Sc$_2$Ti$_2$O$_7$ (space group No. 12) | DFT-r2SCAN | average volume per atom 13.1 Å3/atom